First-principles data

Within r2SCAN, NpNaCsF₆ [No. 163] is found to have an electron density of states mass of 32 m_e, an effective density of conduction states at 300 K of 4.4e+21 per cm³, a distance to the next conduction band of its spin of 0.00 eV, a distance to the conduction bottom of the other spin of 0.24 eV, a hole density of states mass of 46 m_e and an effective density of valence states at 300 K of 7.9e+21 per cm³.

Within r2SCAN+rVV10, TmCaKBr₆ [No. 163] is found to have an electron density of states mass of 5.6 m_e, an effective density of conduction states at 300 K of 3.3e+20 per cm³, a distance to the next conduction band of 0.00 eV, a hole mass of 3.5 m_e, a hole density of states mass of 9.0 m_e and an effective density of valence states at 300 K of 6.8e+20 per cm³.

Ni2As2O7 [P1] was studied in r2SCAN+U, where its electron density of states mass equals 0.39 m_e, its effective density of conduction states at 300 K equals 6.1e+18 per cm³, its distance to the next conduction band of its spin equals 0.57 eV, its hole mass equals 35 m_e, its hole density of states mass equals 13 m_e and its effective density of valence states at 300 K equals 1.2e+21 per cm³.

Within r2SCAN, HfCoTlS₃ [No. 11] is found to have an electron density of states mass of 1.9 m_e, an effective density of conduction states at 300 K of 6.4e+19 per cm³, a distance to the next conduction band of its spin of 0.00 eV, a hole mass of 4.1 m_e, a hole density of states mass of 7.2 m_e and an effective density of valence states at 300 K of 4.8e+20 per cm³.

Within r2SCAN+rVV10, TiSc₂Te₄ [No. 12] is found to have an electron density of states mass of 1.3 m_e, an effective density of conduction states at 300 K of 3.7e+19 per cm³, a distance to the next conduction band of its spin of 0.14 eV, a hole mass of 1.0 m_e, a hole density of states mass of 1.1 m_e and an effective density of valence states at 300 K of 3e+19 per cm³.

Within r2SCAN+U, Ni₂ZnO₄ [No. 88] is found to have an electron density of states mass of 1.8 m_e, an effective density of conduction states at 300 K of 6e+19 per cm³, a distance to the next conduction band of its spin of 0.01 eV, a distance to the conduction bottom of the other spin of 1.53 eV, a hole mass of 1.8 m_e and a hole density of states mass of 1.8 m_e.

rock-salt NaBr [Fm-3m] was studied in r2SCAN+rVV10, where its electron density of states mass equals 0.33 m_e, its effective density of conduction states at 300 K equals 4.7e+18 per cm³, its hole mass equals 2.3 m_e, its hole density of states mass equals 5.9 m_e, its effective density of valence states at 300 K equals 3.6e+20 per cm³ and its distance to the next valence band equals 0.00 eV.

PbBe₂B₂O₆ [No. 2] was studied in r2SCAN, where its electron density of states mass equals 3.0 m_e, its effective density of conduction states at 300 K equals 1.3e+20 per cm³, its distance to the next conduction band equals 1.66 eV, its hole mass equals 1.8 m_e, its hole density of states mass equals 2.9 m_e and its effective density of valence states at 300 K equals 1.2e+20 per cm³.

Within r2SCAN+rVV10, C₁₄H₁₆CuN₆S₂ [No. 36] is found to have an electron density of states mass of 9.2 m_e, an effective density of conduction states at 300 K of 7e+20 per cm³, a distance to the next conduction band of its spin of 0.00 eV, a distance to the conduction bottom of the other spin of 1.84 eV, a hole mass of 2.9 m_e and a hole density of states mass of 1.9 m_e.

Within r2SCAN+rVV10, Al₂InRbCl₈ [No. 148] is found to have an electron density of states mass of 0.73 m_e, an effective density of conduction states at 300 K of 1.6e+19 per cm³, a distance to the next conduction band of 0.66 eV, a hole mass of 11 m_e, a hole density of states mass of 17 m_e and an effective density of valence states at 300 K of 1.8e+21 per cm³.

Ho₃PrS₆ [No. 11] was studied in r2SCAN, where its electron density of states mass equals 0.80 m_e, its effective density of conduction states at 300 K equals 1.8e+19 per cm³, its distance to the next conduction band equals 0.62 eV, its hole mass equals 0.74 m_e, its hole density of states mass equals 0.97 m_e and its effective density of valence states at 300 K equals 2.4e+19 per cm³.

NpNi₂NaO₆ [No. 146] was studied in r2SCAN+U, where its electron density of states mass equals 31 m_e, its effective density of conduction states at 300 K equals 4.3e+21 per cm³, its distance to the next conduction band of its spin equals 0.01 eV, its hole mass equals 13 m_e, its hole density of states mass equals 16 m_e and its effective density of valence states at 300 K equals 1.7e+21 per cm³.